First-principles data

| compound | symmetry | functional | remark | result |
|---|---|---|---|---|
| BaCdW<sub>2</sub>O<sub>8</sub> | I-4m2 | HSE06 hybrid DFT | - | volume 17.0 Å³/atom |
| Hf<sub>2</sub>PdPt<sub>3</sub> | P4mm | DFT (PBEsol) | - | incompressibility 205 GPa |
| ScZr<sub>2</sub>N<sub>3</sub> | P-3m1 | r2SCAN+SOC | - | volume 11.8 Å³/atom |
| Ca<sub>2</sub>PdAuP<sub>2</sub> | P-6m2 | r2SCAN meta-GGA | doubtful: two programs disagree under PBEsol | ħω_p,c 0.191 eV; ρ<sub>0</sub> × λ (∥ c) 13290 10⁻¹⁶ Ω m² |